Calculated properties

When Be<sub>2</sub>TeSe (space group P-4m2) is calculated with PET-MAD-S 1.6+D3(BJ) (machine-learned potential), the enthalpy of mixing ΔH<sub>mix</sub> from the F-43m end members BeTe and BeSe is 37.08 meV/atom.